Computed values

With r2SCAN on r2SCAN+rVV10 geometries, we obtain for an unsupported 6-cation-layer ZrO₂ (-111) slab cleaved from the monoclinic P21/c phase (with 2 H2O taken up on each face, doped with 1 Ti for Zr per 44 Å² cell, dopants in the second cation layer) (remark: the same calculation in r2SCAN+rVV10 missed its lab check) a segregation energy from the film's middle (negative if favorable) of -0.007 eV per Ti.
Calculations on interstitial Al at the C-core 90° Lomer dislocation in silicon carbide (No. 216) (Burgers vector 1/2⟨110⟩, line along ⟨110⟩, glide plane (001), core structure: 5/7 ring, one defect per 12.3 Å of line) with r2SCAN (remark: this method missed its lab check in Si; the crystal between the cell's cores is strongly sheared) yield a binding energy to the dislocation (positive if they attract, Fermi level 0.34 eV above the valence band) of 2.09 eV and a binding energy to the dislocation (positive if they attract, Fermi level 1.66 eV above the valence band) of 5.02 eV.
With transition-state theory on r2SCAN+rVV10, we obtain for a single chromium atom on the (111) face of copper (remark: this method missed its lab check on barriers; only a scale, as the barrier is under 3 kT) a rate per path of hopping in the easiest direction (25 °C) of 5.5e+11 s⁻¹, a rate per path of hopping in the easiest direction (100 °C) of 6.8e+11 s⁻¹, a rate per path of hopping in the easiest direction (250 °C) of 8.5e+11 s⁻¹ and a rate per path of hopping in the easiest direction (400 °C) of 9.7e+11 s⁻¹.
With harmonic transition-state theory on r2SCAN+rVV10//rev-vdW-DF2, we obtain for the reaction Ti(HN(CH3)2)CpN* → TiCpN* + HN(CH3)2* on N/Ti-terminated TiN(100) (remark: the same calculation in rev-vdW-DF2 missed its lab check on barriers) a log10 of the forward rate constant in s⁻¹ (200 °C) of 1.1, a log10 of the forward rate constant in s⁻¹ (300 °C) of 3.2 and a log10 of the forward rate constant in s⁻¹ (400 °C) of 4.6.
Calculations on Ir on Ti's site in tetragonal SrTiO3 (I4/mcm) (net spin 2 μB at charge +1 and 1 μB at charge 0) with HISS (remark: depends on the cell's size; may include a distortion of the host itself; such values missed their lab check) yield a relaxation energy (charge +1, from the geometry of charge 0) of 0.97 eV, a Huang Rhys factor (charge +1, from the geometry of charge 0) of 18, an effective phonon energy (charge +1, along the +1/0 configuration coordinate) of 45 meV, a relaxation energy (charge 0, from the geometry of charge +1) of 0.99 eV, a Huang Rhys factor (charge 0, from the geometry of charge +1) of 18 and an effective phonon energy (charge 0, along the +1/0 configuration coordinate) of 46 meV.
With HSE06-D3(BJ)//r2SCAN+rVV10 with a CCSD(T) cluster correction, we obtain for the etch step (*NH)2(*O)SiF + HF(g) + NH3(g) → (*NH)2SiF2 + *OH + NH3(g) (HF breaking the Si-O back bond, with NH3 as the proton's relay; NH in place of two of the site's O neighbours) on α-cristobalite SiO₂(101) slab terminated by 4.9 single Si–OH groups per nm² of surface (supercell cross-section 1.63 nm²) (remark: r2SCAN+rVV10 missed its lab check on barriers; a higher saddle may lie on the way; the products lie above the transition state; the saddle covers only a later part of the step) a transition-state energy (relative to the separated reactants) of -0.18 eV.
Calculations on F incorporated on the O sublattice adjacent to a vacant Hf site in zircon-type hafnium silicate (charge 0, spin 1/2, about C1 symmetry, nucleus: Hf with 8 O at 2.11 to 2.27 Å, 4.17 Å from the atom with the most spin) with PBEsol on HSE06 geometries (remark: this charge is never the stable one) yield a net spin on the atom (in its Voronoi cell) of 0.000 electrons.
Calculations on a cluster of 6 Re atoms on the clean β-Mo₂N(001) surface (most favorable lying-down configuration) with PBEsol yield a shortest Re-Re distance within the cluster of 2.39 Å, a shortest distance to a surface N atom of 1.96 Å, a net Bader charge on the cluster of -0.34 e, a net Hirshfeld spin moment on the cluster of 0.0 μB and an adhesion energy against the free cluster frozen in this shape (positive if bound) of 19.59 eV.
Calculations on gaseous MgH(OiPr) (name: hydrido(isopropoxo)magnesium) with G0W0@ωB97X-D3(BJ)//ωB97X-D3(BJ) (remark: not checked against measurements) yield a binding energy of occupied level 2 (counted from the highest, with levels of like energy grouped) of 10.7 eV, a binding energy of occupied level 3 (counted from the highest, with levels of like energy grouped) of 12.6 eV, a binding energy of occupied level 4 (counted from the highest, with levels of like energy grouped) of 13.3 eV, a binding energy of occupied level 5 (counted from the highest, with levels of like energy grouped) of 13.6 eV, a binding energy of occupied level 6 (counted from the highest, with levels of like energy grouped) of 14.5 eV and a binding energy of occupied level 7 (counted from the highest, with levels of like energy grouped) of 15.1 eV.
With HSE06 on r2SCAN geometries, we obtain for an O atom (neighbours In at 2.07 Å (which has 5 O), In at 2.15 Å (6 O), In at 2.33 Å (7 O), In at 2.38 Å (7 O); 3.71 Å from the defect) at an O vacancy holding one H (charge 0; as H on metal; the missing O was bonded to 2 In and 2 Ga; nearest metals In at 1.8 Å, Ga at 2.1 Å, In at 2.5 Å, Ga at 2.9 Å and In at 3.0 Å) in amorphous indium gallium oxide with an atomic In:Ga ratio of 2:1 (remark: a learned potential made the glass; it may ionize in a larger cell; this form is never the stable one in HSE06) a net s spin on the atom (in its PAW sphere) of 0.003 electrons and a net p spin on the atom (in its PAW sphere) of 0.045 electrons.
Calculations on Cr incorporated on the Hf sublattice in monoclinic hafnium oxide (-1 charge state with 3 unpaired e⁻) with HSE06 yield a distance from Cr to O (the 7th nearest O) of 2.72 Å and a stretching force constant between Cr and O (the 7th nearest O) of -1.4 eV/Å².
Calculations on oxygen vacancy near the a-La₂O₃/a-HfO₂ interface (distance to interface 2 = 4.5 Å, in a-La₂O₃, La coordination number 4) with HISS (remark: one site in one model; the glass itself may hold the carrier; the same calculation in HSE06 missed its lab check) yield a transition level above valence band of amorphous La2O3 (+1/0) of 4.53 eV.
Calculations on the reaction Ir(EtCp)(chd)* + O* → Ir(chd)* + cyclo[C(CH2CH3)(O)CHCHCHCH]* on Ir(100) (chd: 1,3-cyclohexadiene) with r2SCAN+rVV10//rev-vdW-DF2 (remark: the same calculation in rev-vdW-DF2 missed its lab check; an adsorbed state has a lower form, perhaps behind a barrier; DFT didn't follow the whole path) yield an activation barrier from the separately adsorbed reactants of 0.28 eV.
With DD-PBE0 + transition-state theory with r2SCAN prefactors, we obtain for an O vacancy holding one H in amorphous In-Sn oxide (In:Sn = 9:1) (mean over sites) (remark: a learned potential made the glass; not checked against measurements; in r2SCAN it would probably ionise first at most sites) a log10 of the lowest-barrier hop's rate per second (charge +1, H moves among the metals, at 100 °C) of -6.0, a log10 of the lowest-barrier hop's rate per second (charge +1, H moves among the metals, at 250 °C) of -0.5 and a log10 of the lowest-barrier hop's rate per second (charge +1, H moves among the metals, at 400 °C) of 2.5.
With RPBE, we obtain for a single vanadium atom on the (111) face of silver (remark: the same calculation in r2SCAN+rVV10 missed its lab check on barriers) a hopping diffusion barrier in the easiest direction of 0.025 eV.
Calculations on a-InGaZnO₄ (cooling rate 3 K/ps) (without defects) with r2SCAN (remark: such values missed their lab check, which had only other elements; a learned potential made the glass) yield a mean size of the quadrupole coupling C_Q of ¹¹⁵In (mean over 8 quenched samples) of 206 MHz, a mean size of the quadrupole coupling C_Q of ¹¹⁵In (lowest of 8 quenched samples) of 181 MHz, a mean size of the quadrupole coupling C_Q of ¹¹⁵In (highest of 8 quenched samples) of 227 MHz and a scatter (1σ) of the mean size of the quadrupole coupling C_Q of ¹¹⁵In (over 8 quenched samples) of 14 MHz.
Calculations on the reaction Ga-O + NH3 → Ga-NH2 + H-O of one molecule with one Ga-O bond in amorphous Ga2O3 (lowest found in a search over such bonds) with PBE0-D3(BJ) on r2SCAN+rVV10 geometries (remark: the same calculation in r2SCAN+rVV10 missed its lab check on reaction energies; a learned potential made the glass; the search is unsure in glasses with a metal; the attacked bond doesn't fully break; includes a lasting rearrangement of the glass) yield a reaction energy (from the free gas and the empty glass, negative if favourable) of -1.07 eV.
Calculations on a surface Ru atom (bonded to H and 9 Ru, and to C of the adsorbate; level with the adsorbate-free surface's top heavy atom) beside intact adsorbed Mo(NtBu)2(NMe2)2 on bare Ru(0001) (coverage 0.63 per nm²) with RPBE ΔSCF on r2SCAN+rVV10 geometries (remark: its lab check passed, but had no case like this; partly dissociated, with a bond stretched by over 18%) yield a core-level Ru 3d5/2 binding energy (from the Fermi level, calibrated to one measured line) of 279.67 eV and a core-level Ru 3d5/2 binding-energy shift (relative to the substrate's own line) of -0.32 eV.
With HSE06, we obtain for indium on the hafnium site near the interface of a-HfO₂ on a-InGa₃Zn₂O₈ (distance to interface 2 = 2.2 Å, in a-HfO₂, O coordination number 6) (remark: one site in one model; involves a charge at which the stack's own anions bond to each other; this method missed its lab check) an effective correlation energy U (charge 0) of -0.43 eV.
With HSE06 ΔSCF on r2SCAN geometries, we obtain for an O atom (of a hydroxyl; neighbours Ga at 1.87 Å (which has 4 O), Ga at 2.26 Å (5 O), In at 2.32 Å (6 O); H at 0.993 Å; 0.99 Å from the defect) at interstitial H (charge +1; as a hydroxyl; nearest metals Zn at 2.3 Å, Zn at 2.4 Å, Ga at 2.4 Å, Ga at 2.5 Å and In at 3.0 Å) in amorphous mixed oxide of indium, gallium and zinc in the atomic proportions 2:3:1 (remark: a learned potential made the glass; without the cell's charged background, about 0.2 eV higher per unit of positive charge) a core-level O 1s binding-energy shift (relative to its element's mean in the defect-free film) of 1.38 eV.
Calculations on an O atom (bonded to 2 Al at 1.72 to 1.76 Å with an angle of 139°; 3.2 Å from the defect's centre; 1.9 Å into the amorphous Al2O3 from the interface) at a Si dangling bond (backed by three Si) with P in place of the Si (charge 0; 0.7 Å into the Si from the interface) in a stack of Al₂O₃/Si(001) interface with PBEsol ΔSCF on HSE06 geometries (remark: atoms' shifts narrowly missed their lab check; one small model of the interface) yield a core-level O 1s binding-energy shift (relative to the same atom without the defect) of -0.21 eV, an initial-state part of the O 1s shift (relative to the same atom without the defect) of -0.17 eV and a final-state (screening) part of the O 1s shift (relative to the same atom without the defect) of -0.04 eV.
With r2SCAN+rVV10, we obtain for pyridine adsorbed on hydroxylated α-Al2O3(0001), with 5.1 terminal OH and 5.1 bridging OH per nm² (0.73 intact molecules per nm²) (remark: a bond of the surface opens) a net Bader charge on the adsorbate of 0.03 e and a vacuum level shift on adsorption of -1.29 eV.
With r2SCAN+rVV10, we obtain for the etch step (*Ge)SiF3 + HF(g) + H2O(g) → *GeH + H2O(g) + SiF4(g) (HF breaking the last Si-Ge back bond, with H2O as the proton's relay) on H-terminated Ge(111) (one H per surface Ge atom) (supercell cross-section 1.25 nm²) a zero-point correction to the co-adsorption energy of both molecules before reaction of 0.17 eV.
With ωB97X-D3(BJ), we obtain for the reactant complex of the gas-phase ligand exchange Rh(Me-amd)(CO)2 + SiH2Cl2 → RhCl(CO)2 + SiH2ClN(C(CH3)(NCH3))(CH3) (singlet; Me-amd: N,N'-dimethylacetamidinate) a Rh-N distance (bond that the reaction breaks) of 2.07 Å, a Rh-N Mayer bond order (bond that the reaction breaks) of 0.82, a Si-Cl distance (bond that the reaction breaks) of 2.06 Å, a Si-Cl Mayer bond order (bond that the reaction breaks) of 1.10, a Rh-Cl distance (bond that the reaction forms) of 4.88 Å and a Rh-Cl Mayer bond order (bond that the reaction forms) of 0.00.
With ωB97M-V//ωB97X-D3(BJ), we obtain for the encounter complex for gas-phase conversion of InF₃ and BCl₃ into InClF₂ and BCl₂F by ligand exchange (spin-zero state) (remark: not checked against measurements) an enthalpy at 298 K relative to the separated reactants of -39.8 kJ/mol.
Calculations on a surface Si atom (bonded to 4 Co and 3 Si, and to Mo of the adsorbate; 1.5 Å below the adsorbate-free surface's top heavy atom) beside reacted MoOCl4 (split into Cl2MoO (on Co and Si), Cl (on Si) and Cl (on Co and Si)) on clean CoSi₂(111) surface with Si–Co–Si trilayer termination (surface coverage 0.91 nm⁻²) with r2SCAN on r2SCAN+rVV10 geometries (remark: other products may be lower) yield a Bader charge of Si (ground state) of 0.43 e and a Bader charge of Si (with the core hole, counting its charge) of -0.51 e.
With r2SCAN+rVV10//rev-vdW-DF2, we obtain for the reaction Rh(CH2CHCH2)3* → Rh(CH2CHCH2)2(CH2CHCH)* + H* on Rh(211) precovered with 11.2 H per nm² (1.78 nm² cell) (remark: the same calculation in rev-vdW-DF2 missed its lab check on clean surfaces' barriers; any barrier to entering the layer is left out; only an estimate, as no saddle converged; the slab's lower magnetic state isn't used) an energy of the transition state relative to the gas-phase reactant of -2.96 eV.
With HSE06, we obtain for Re incorporated on the Y sublattice in Al₃YN₄ (No. 8) (alloy with an ordered atomic arrangement) a zero phonon line (hole capture at charge +1) of 1.88 eV, a relaxation energy (hole capture at charge +1) of 0.73 eV, a mean phonon energy (hole capture at charge +1) of 69 meV, a lower bound on the Huang Rhys factor (hole capture at charge +1) of 10.6, a classical barrier to nonradiative capture (hole capture at charge +1) of 0.46 eV and an emission peak if radiative (hole capture at charge +1) of 1.15 eV.
Calculations on cation–anion codoped Pca2₁ ZrO₂ (Al on 3.12% of cation sites, Cl on 1.56% of anion sites) (no applied stress, Zr₃₁AlO₆₃Cl quasirandom supercell (one configuration), homogeneous reversal via polar-spacer layer interchange) with r2SCAN (remark: the same calculation in r2SCAN+rVV10 missed its lab check; real films switch at far lower fields) yield an intrinsic coercive field from the path's steepest slope (forward) of 9.1 MV/cm and an intrinsic coercive field from the path's steepest slope (backward) of 4.9 MV/cm.
Calculations on a substitutional Mg atom adjacent to a single vacancy in carbon (No. 227) (charge -1, spin 3/2, about C2h symmetry, nucleus: C with 3 C at 1.49 to 1.51 Å and 1 Mg at 2.09 Å, with the most spin, mean of 4 alike) with HSE06 (remark: the ground state is unsure) yield an isotropic ¹³C hyperfine coupling a of 48.0 MHz, an axial ¹³C hyperfine coupling b (A∥ = a + 2b) of 16.0 MHz, a net spin on the atom (in its Voronoi cell) of 0.420 electrons, a net s spin on the atom (in its PAW sphere) of 0.028 electrons and a net p spin on the atom (in its PAW sphere) of 0.261 electrons.
Calculations on an O atom (bonded to 3 Ga; 2.79 Å from the defect) at an O vacancy (charge +2; the missing O was bonded to 2 Ga and 1 Zn; nearest metals Ga at 2.1 Å, Ga at 2.4 Å, Ga at 2.8 Å, Ga at 3.0 Å and Zn at 3.2 Å) in amorphous In-Ga-Zn oxide (In:Ga:Zn = 1:4:1) with r2SCAN (remark: such values missed their lab check; a learned potential made the glass) yield a quadrupole coupling C_Q of ¹⁷O of 5.62 MHz and a field-gradient asymmetry η of 0.55.
Calculations on an O atom (bonded to 2 In and 2 Zn; 3.64 Å from the defect) at an O vacancy (charge +2; the missing O was bonded to 2 In and 2 Zn; nearest metals In at 2.2 Å, Zn at 2.2 Å, In at 2.3 Å, Zn at 2.8 Å and Zn at 3.4 Å) in amorphous In-Zn oxide (In:Zn = 1:2) with r2SCAN (remark: such values missed their lab check; a learned potential made the glass) yield a quadrupole coupling C_Q of ¹⁷O of 2.18 MHz and a field-gradient asymmetry η of 0.70.